[LAK ΔSCF on r2SCAN geometries] low-density amorphous InGaZnO4 (4.75 g/cm³), metal atom (of those within 4 Å) whose 1s level changes most at interstitial H (charge +1) (remark: not checked against measurements; a learned potential made the glass; some sites include a lasting rearrangement of the glass): scatter (1σ) of the core-level Ga 2p binding-energy shift (over 10 sites where that is Ga) = 0.43 eV, scatter (1σ) of the core-level In 3d binding-energy shift (over 11 sites where that is In) = 0.23 eV